Computed values

1. InBPSb (space group No. 160): PBE+D3(BJ) calculated band gap 0.5 eV
2. YHf$_2$TaO$_8$ (space group No. 82): MACE-MPA-0 (machine-learned potential) lowest optical phonon at the zone centre (negative if imaginary) 82.52 cm⁻¹
3. MoAl$_2$ (space group No. 139): DFT (PBEsol) (remark: without LO-TO splitting) highest zone-center phonon frequency 318 cm⁻¹
4. GePSe3 (space group C2/m), on the lattice of SnPSe3: WC hole mass (harmonic mean over directions) 0.600 m_e
5. NaInI4, sheet: PBE0@PBE calculated smallest direct gap 3.258 eV
6. InB$_3$N$_2$As$_2$ (space group No. 25), 4 GPa: rev-vdW-DF2 volume 14 Å³ per atom
7. ordered W$_{0.5}$Mo$_{0.5}$Te$_2$, two-dimensional structure: revPBE ionization potential 4.7 eV
8. Cr$_4$AlPbC$_2$ (space group No. 187): DFT-LDA (remark: doubtful: it includes the strain energy of another functional's geometry) formation energy 0.0 eV per atom
9. HfMoSe₄, nanosheet, on the lattice of VMoSe4: DFT (PBE) mean distance to the nearest neighbour 2.568 Å, height between the outermost atoms 3.608 Å, mean distance from the Hf site to its 6 nearest neighbours 2.636 Å
10. NaVGe$_3$O$_8$ (space group No. 2): PBE+U lattice constant a 7.612 Å, lattice constant b 8.004 Å, lattice constant c 8.286 Å
11. TiMoSi$_2$ (space group No. 26), (100)-plane biaxial strain: +1.5%: DFT (PBE) volume 15 Å³ per atom
12. K4ZnP2 (space group R-3m): DFT (PBEsol) mean electron effective mass 0.27 electron masses
13. manganese telluride (space group No. 225), (111)-plane biaxial strain: +1%: HSE06 hybrid DFT (remark: not the ground state) calculated band gap 0.0 eV [lab value: unstrained MnTe (NiAs type, P63/mmc): band gap 1.3 eV]
14. Fe$_4$S$_2$TeSe (space group No. 187): DFT (PBEsol) density of states within about 0.2 eV of the Fermi level 0.980 states/eV per atom
15. CdZn$_3$Se$_2$Te$_2$ (space group No. 6): r2SCAN meta-GGA volume 27 Å³ per atom
16. titanium nitride, +3% [001] uniaxial strain, lateral dimensions fixed: DFT (PBE) calculated band gap 0.0 eV [lab value: unstrained TiN (rock-salt (B1), Fm-3m): band gap 0 eV (a metal, no gap)]